Calculated properties

Compound & Symmetry & Case & Functional & Calculated E_g [eV] \\
\hline
rhombohedral Zr3S2Se4 & R3 & pressure: 0.5 GPa & B1WC & 1.25 \\
tetragonal TiW & I4/mmm & - & HISS & 0.00 \\